First-principles data

Compound; Symmetry; Functional; max. atomic moment [μ_B]; μ0M [T]; Magnitude of the spin polarization at the Fermi level [%]; Ferromagnetic stabilization energy relative to the lowest competing magnetic order [meV per magnetic atom]
PtFe₃Y₂; R3̄m; DFT-PBE; 2.31; 0.68; 58; 56